According to PBE0@PBE, a sheet of WMoS3Se (space group Pm) (1 layer) (remark: doubtful) has an E_vac − E_VBM of 6.41 eV.